Computed values

Crystal	System	Method	Remark	Result
methylated amorphous SiO2 (a model of SiOCH), with 2.8 Si-CH3 and 1.4 OH per nm²	reaction Si(nBu)(OH)3 → C4H11O3Si* + H* (by O-H scission, opening one of the surface's Si-O bonds; Si(nBu)(OH)3 = butyltrihydroxysilane), 1.45 nm² cell, gas at 10 Pa	transition-state theory on rev-vdW-DF2//r2SCAN+rVV10	this method missed its lab check on sticking probabilities; one patch of a glass that a learned potential made; the product can fall back, so it assumes a further step that takes 1 s; the slab may have a lower form	log₁₀ of the net reaction rate per surface site (s⁻¹) at 150 °C, side reactions ignored -2.7; log₁₀ of the net reaction rate per surface site (s⁻¹) at 250 °C, side reactions ignored -4.9; log₁₀ of the net reaction rate per surface site (s⁻¹) at 350 °C, side reactions ignored -6.6; log₁₀ of the net reaction rate per surface site (s⁻¹) at 450 °C, side reactions ignored -7.8
pristine (100) surface of TiN	reaction Si2Cl6 → SiCl3* + SiCl3*, 1.16 nm² slab cell, gas phase at 10 Pa	transition-state theory on rev-vdW-DF2//r2SCAN+rVV10	this method missed its lab check on sticking probabilities; the adsorbed molecule has a nearly broken bond; the product can fall back, so it assumes a further step that takes 1 s; with estimated vibrations	log₁₀ of the net reaction rate per surface site (s⁻¹) at 150 °C, side reactions ignored 0.4; log₁₀ of the net reaction rate per surface site (s⁻¹) at 250 °C, side reactions ignored 0.3; log₁₀ of the net reaction rate per surface site (s⁻¹) at 350 °C, side reactions ignored 0.2; log₁₀ of the net reaction rate per surface site (s⁻¹) at 450 °C, side reactions ignored 0.1
amorphous Al2O3 surface bearing 7.2 OH groups per nm²	reaction [C2H2N3]* + Mo(CO)6 → [C2H2N3]Mo(CO)5* + CO at a full inhibitor layer of 1,2,4-triazole (bound by triazole + OH* → C2H2N3* + H2O; 2.7 per nm²), less one molecule per cell,, 1.11 nm² slab cell, gas phase at 10 Pa	transition-state theory on HSE06-D3(BJ)//r2SCAN+rVV10	not checked against measurements; an unconfirmed saddle; one patch of a glass that a learned potential made; the separated products may be too high; the slab has a lower form; with estimated vibrations	log₁₀ of the net reaction rate per surface site (s⁻¹) at 150 °C, side reactions ignored -9.5; log₁₀ of the net reaction rate per surface site (s⁻¹) at 250 °C, side reactions ignored -7.6; log₁₀ of the net reaction rate per surface site (s⁻¹) at 350 °C, side reactions ignored -6.3
amorphous Si3N4, surface groups: 4.3 NH2/nm² + 4.3 NH/nm²	reaction ethanedithiol → C2H5S2* + H* (by S-H scission, opening one of the surface's Si-N bonds; ethanedithiol = 1,2-ethanedithiol), 1.16 nm² slab cell, gas phase at 10 Pa	transition-state theory on optB88-vdW//r2SCAN+rVV10	r2SCAN+rVV10 missed its lab check on sticking probabilities; a lower path may exist; its edge-sharing tetrahedra may be unusually reactive; one patch of a glass that a learned potential made; the product can fall back, so it assumes a further step that takes 1 s; the slab has a lower form; with estimated vibrations	log₁₀ of the net reaction rate per surface site (s⁻¹) at 150 °C, side reactions ignored -6.1; log₁₀ of the net reaction rate per surface site (s⁻¹) at 250 °C, side reactions ignored -7.7; log₁₀ of the net reaction rate per surface site (s⁻¹) at 350 °C, side reactions ignored -8.8; log₁₀ of the net reaction rate per surface site (s⁻¹) at 450 °C, side reactions ignored -9.6
a-WO3 surface (4.1 OH nm⁻²) representing the native oxide of tungsten	reaction [C2H3O2]* + HfCl4 → Cl* + [C2H3O2]HfCl3 at a full inhibitor layer of acetic acid (bound by AcOH + OH* → C2H3O2* + H2O; 3.4 per nm²), 1.46 nm² slab cell, gas phase at 10 Pa	transition-state theory on rev-vdW-DF2//r2SCAN+rVV10	not checked against measurements; an unconfirmed saddle; one patch of a glass that a learned potential made; with estimated vibrations	log₁₀ of the net reaction rate per surface site (s⁻¹) at 150 °C, side reactions ignored -13.5; log₁₀ of the net reaction rate per surface site (s⁻¹) at 250 °C, side reactions ignored -11.1; log₁₀ of the net reaction rate per surface site (s⁻¹) at 350 °C, side reactions ignored -9.5
pristine Ru(0001)	reaction [C5H14NSi]* + Ti(NMe2)4 → NMe2* + [C5H14NSi]Ti(NMe2)3* (Ti(NMe2)4 = tetrakis(dimethylamido)titanium) at a full inhibitor layer of (dimethylamino)trimethylsilane (bound by SiMe3(NMe2) → SiC5H14N* + ½ H2; 1.9 per nm²), 1.57 nm² slab cell, gas phase at 10 Pa	transition-state theory on r2SCAN+rVV10	not checked against measurements; from a constrained structure, not a true saddle; with estimated vibrations	log₁₀ of the net reaction rate per surface site (s⁻¹) at 150 °C, side reactions ignored -26.4; log₁₀ of the net reaction rate per surface site (s⁻¹) at 250 °C, side reactions ignored -22.7; log₁₀ of the net reaction rate per surface site (s⁻¹) at 350 °C, side reactions ignored -20.5
pristine W(110)	reaction HfCl4 → HfCl3* + Cl* at a full inhibitor layer of benzaldehyde (bound by benzaldehyde → C7H5O* + ½ H2; 2.0 per nm²), 1.48 nm² slab cell, gas phase at 10 Pa	transition-state theory on r2SCAN+rVV10	not checked against measurements; from a constrained structure, not a true saddle; the inhibitors move aside, over an unknown barrier; the product can fall back, so it assumes a further step that takes 1 s; with estimated vibrations	log₁₀ of the net reaction rate per surface site (s⁻¹) at 150 °C, side reactions ignored 0.6; log₁₀ of the net reaction rate per surface site (s⁻¹) at 250 °C, side reactions ignored 0.5; log₁₀ of the net reaction rate per surface site (s⁻¹) at 350 °C, side reactions ignored -1.1
amorphous HfO2 with 6.7 OH per nm²	reaction AcOH → OAc* + H* (by O-H scission; AcOH = acetic acid), 1.19 nm² cell, gas at 10 Pa	transition-state theory on optB88-vdW//r2SCAN+rVV10	r2SCAN+rVV10 missed its lab check on sticking probabilities; no saddle was found; one patch of a glass that a learned potential made; other bonds change too; the product can fall back, so it assumes a further step that takes 1 s	log₁₀ of the net reaction rate per surface site (s⁻¹) at 150 °C, side reactions ignored 2.8; log₁₀ of the net reaction rate per surface site (s⁻¹) at 250 °C, side reactions ignored -0.3; log₁₀ of the net reaction rate per surface site (s⁻¹) at 350 °C, side reactions ignored -2.4; log₁₀ of the net reaction rate per surface site (s⁻¹) at 450 °C, side reactions ignored -3.9
pristine Mo(110)	reaction [C2H5O]* + Mo(NtBu)2(NMe2)2 → NMe2* + [C2H5O]Mo(NtBu)2(NMe2) (Mo(NtBu)2(NMe2)2 = bis(tert-butylimido)bis(dimethylamido)molybdenum) at a full inhibitor layer of ethanol (bound by EtOH → C2H5O* + ½ H2; 5.9 per nm²), 1.54 nm² slab cell, gas phase at 10 Pa	transition-state theory on optB88-vdW//r2SCAN+rVV10	not checked against measurements; from a constrained structure, not a true saddle; the separated products may be too high; with estimated vibrations	log₁₀ of the net reaction rate per surface site (s⁻¹) at 150 °C, side reactions ignored -16.8; log₁₀ of the net reaction rate per surface site (s⁻¹) at 250 °C, side reactions ignored -14.8; log₁₀ of the net reaction rate per surface site (s⁻¹) at 350 °C, side reactions ignored -13.4
amorphous TiO2 surface bearing 4.1 OH groups per nm²	reaction [C5H7O2]* + MoO2Cl2 → Cl* + [C5H7O2]MoO2Cl* at a full inhibitor layer of acetylacetone (enol) (bound by Hacac + OH* → C5H7O2* + H2O; 2.0 per nm²), less one molecule per cell,, 1.46 nm² slab cell, gas phase at 10 Pa	transition-state theory on ωB97M-V//r2SCAN+rVV10	not checked against measurements; one patch of a glass that a learned potential made; the product can fall back, so it assumes a further step that takes 1 s; with estimated vibrations	log₁₀ of the net reaction rate per surface site (s⁻¹) at 250 °C, side reactions ignored -4.4; log₁₀ of the net reaction rate per surface site (s⁻¹) at 400 °C, side reactions ignored -6.4; log₁₀ of the net reaction rate per surface site (s⁻¹) at 550 °C, side reactions ignored -7.6